hydrogen interstitial near the interface between monoclinic ZrO₂(001) and amorphous SiO₂, 6.3 Å into the amorphous SiO2 from interface 1, bonded to 1 O at charge +1, bonded to 1 Si at charge -1 | TASK (remark: one site in one model; its depth differs with its charge; the same calculation in HSE06 missed its lab check) | height of the +1/-1 charge-state transition level above the valence band maximum of monoclinic ZrO₂ 3.26 eV